CdZn4Se4Te [R3m] (at 2 GPa) was studied in Stillinger-Weber (force field) (remark: without LO-TO splitting), where its ω_max(Γ) equals 335 1/cm.
Al2PAs [P-4m2] (-2.4% uniaxial strain along [001]) was studied in DFT (r2SCAN), where its computed band-gap energy equals 1.6 eV.